First-principles data

## SnSeS (P6₃mc, hexagonal), temp. 600 K
r2SCAN+rVV10 results
cutoff frequency for 50% of the phonon heat transport: 51 cm⁻¹
cutoff frequency for 90% of the phonon heat transport: 110 cm⁻¹

## elpasolite Cs₂KYF₆, n-type carriers
r2SCAN with spin–orbit coupling results
maximum S²σ/τ at 300 K: 2.9 ×10¹⁰ W/(m K² s)
maximum S²σ/τ at 600 K: 8.0 ×10¹⁰ W/(m K² s)
maximum S²σ/τ at 900 K: 14 ×10¹⁰ W/(m K² s)

## BaIn₂P₂ (P2₁/m, monoclinic), holes
r2SCAN with spin–orbit coupling results
remark: The undoped crystal's own electrons and holes change the coefficient by 10 μV/K or more up to 10¹⁹ per cm³ at 900 K, and the second set's often at heavier doping and lower temperature too. Those values hang on the gap, and on giving electrons and holes the same relaxation time. r2SCAN usually makes a gap too narrow. HSE06 gives these bands a gap of 0.96 eV
maximum S²σ/τ at 300 K: 5.1 ×10¹⁰ W/(m K² s)
maximum S²σ/τ at 600 K: 14 ×10¹⁰ W/(m K² s)
maximum S²σ/τ at 900 K: 22 ×10¹⁰ W/(m K² s)

## Sn(PF₆)F (P1, triclinic), n-type carriers
r2SCAN with spin–orbit coupling results
thermoelectric power (TEP) at 900 K with doping of 1e+18 per cubic centimetre: -724 μV K⁻¹
thermoelectric power (TEP) at 900 K with doping of 1e+19 per cubic centimetre: -526 μV K⁻¹
thermoelectric power (TEP) at 900 K with doping of 1e+20 per cubic centimetre: -329 μV K⁻¹
thermoelectric power (TEP) at 900 K with doping of 1e+21 per cubic centimetre: -147 μV K⁻¹

## Sr2CoGe2O7 (P-421m)
r2SCAN+U results
remark: without LO-TO splitting
ω_max(Γ): 852 cm⁻¹

## Cd₂P₃I (C2/c, monoclinic), temp. 300 K
DFT-r2SCAN results
phonon thermal conductivity: 2.4 W m-1 K-1
lattice thermal conductivity κl in the absence of isotopic disorder: 2.4 W m-1 K-1
lattice thermal conductivity including grain-boundary scattering (100 nm grains): 1.5 W m-1 K-1
phononic thermal diffusivity: 1.6 mm²/s
volumetric heat capacity at constant volume: 1.55 MJ/(m³ K)
Cv-weighted anharmonic phonon linewidth as % of frequency: 1.8

## Ca10(AsO4)6Se (P-3), at 300 K
DFT-r2SCAN results
cutoff frequency for 50% of the phonon heat transport: 58 cm⁻¹
cutoff frequency for 90% of the phonon heat transport: 194 cm⁻¹

## IrSbS (Pca2₁, orthorhombic)
DFT-r2SCAN results
remark: signs depend on the cell's orientation
ionic contribution to the Pockels coefficient r23: 0.11 pm/V
ionic contribution to the Pockels coefficient r42: -0.05 pm/V
ionic contribution to the Pockels coefficient r51: 0.01 pm/V
ionic contribution to the Pockels coefficient r13: 0.00 pm/V
ionic contribution to the Pockels coefficient r33: 0.05 pm/V

## Cd2Sn2SbAs3 (C2)
r2SCAN with spin–orbit coupling results
remark: The undoped crystal's own electrons and holes change the coefficient by 10 μV/K or more up to 10¹⁹ per cm³ at 300 K, up to 10¹⁹ at 600 K and up to 10²⁰ at 900 K, and the second set's often at heavier doping and lower temperature too. Those values, of which some even have their sign reversed, hang on the gap, and on giving electrons and holes the same relaxation time. r2SCAN usually makes a gap too narrow. HSE06 gives these bands a gap of 0.11 eV
intrinsic conductivity per unit relaxation time (σ/τ) at T = 300 K: 0.41 ×10¹⁸ per Ω m s
intrinsic conductivity per unit relaxation time (σ/τ) at T = 600 K: 1.2 ×10¹⁸ per Ω m s
intrinsic conductivity per unit relaxation time (σ/τ) at T = 900 K: 2.2 ×10¹⁸ per Ω m s

## Ag2MnGeS4 (I-4)
DFT-r2SCAN results
max. phonon frequency: 394 cm⁻¹
frequency of the highest longitudinal optical (LO) mode at the Γ point: 392 cm⁻¹
phonon band center: 187 cm⁻¹
Debye temperature from the mean phonon frequency: 359 K
width of the largest phonon bandgap: 42 cm⁻¹
E_ZPE: 34.8 meV/atom

## rhombohedral CsGeBr3 (R3m)
DFT-r2SCAN results
powder SHG coefficient: 23.8 pm/V
maximum SHG coefficient d for parallel pump and harmonic polarizations: 30.8 pm/V
Miller's ratio: 0.353 pm/V

## Lu₂O₂(O₂) (C2/m, monoclinic), n-type carriers
HSE06 with spin–orbit coupling results
thermoelectric power (TEP) at 300 K with doping of 1e+18 per cubic centimetre: -721 μV K⁻¹
thermoelectric power (TEP) at 300 K with doping of 1e+19 per cubic centimetre: -523 μV K⁻¹
thermoelectric power (TEP) at 300 K with doping of 1e+20 per cubic centimetre: -329 μV K⁻¹
thermoelectric power (TEP) at 300 K with doping of 1e+21 per cubic centimetre: -151 μV K⁻¹